DFT results

crystal & space group & theory & result \\
\hline
In$_2$ZnSe$_3$S & Cm, no. 8 & PBEsol & D$_{calc}$ 5.188 g/cm³; mean nearest-neighbor separation 2.436 Å; a 8.106 Å; unit-cell parameter b 7.996 Å; c 5.570 Å; β (conventional cell) 90.78 ° \\
Bi$_3$Mg$_4$K$_2$Rb$_2$Sb & I4mm, no. 107 & r²SCAN & D$_{calc}$ 4.401 g/cm³; mean nearest-neighbor separation 3.208 Å; a 6.947 Å; c 17.12 Å; average distance d$_{avg}$ from Bi to the 4 nearest atoms 2.990 Å; average distance d$_{avg}$ from Sb to the 4 nearest atoms 2.942 Å \\
OsRbCsO$_4$ & I$\bar{4}$, no. 82 & HSE06 & D$_{calc}$ 4.033 g/cm³; mean nearest-neighbor separation 2.109 Å; a 6.750 Å; c 8.542 Å; average distance d$_{avg}$ from Rb to the 4 nearest atoms 2.828 Å; average distance d$_{avg}$ from Cs to the 4 nearest atoms 3.043 Å \\
Bi$_2$In$_2$Au$_3$AgSn$_2$ & P3m1, no. 156 & r²SCAN & D$_{calc}$ 9.278 g/cm³; mean nearest-neighbor separation 2.769 Å; a 4.556 Å; c 15.77 Å; average distance d$_{avg}$ from Au to the 5 nearest atoms 2.765 Å; average distance d$_{avg}$ from Ag to the 5 nearest atoms 2.807 Å \\
SBN50 (BaSrNb$_4$O$_{12}$) & P2/m, no. 10 & r²SCAN & D$_{calc}$ 5.343 g/cm³; mean nearest-neighbor separation 1.985 Å; a 6.028 Å; unit-cell parameter b 3.874 Å; c 10.50 Å; β (conventional cell) 90.69 ° \\
CaLaPtSi & Pm & PBEsol & D$_{calc}$ 6.885 g/cm³; mean nearest-neighbor separation 2.716 Å; a 5.585 Å; unit-cell parameter b 4.301 Å; c 8.322 Å; β (conventional cell) 104.0 ° \\
NiCoPdIrSi$_2$ & Pmm2, no. 25 & r²SCAN & D$_{calc}$ 10.62 g/cm³; mean nearest-neighbor separation 2.310 Å; average distance d$_{avg}$ from Ni to the 8 nearest atoms 2.384 Å; average distance d$_{avg}$ from Co to the 8 nearest atoms 2.384 Å \\
InNiSr & Pnma, no. 62 & r²SCAN & D$_{calc}$ 6.219 g/cm³; mean nearest-neighbor separation 2.842 Å; a 7.490 Å; unit-cell parameter b 4.481 Å; c 8.310 Å; average distance d$_{avg}$ from Ni to the 9 nearest atoms 3.005 Å \\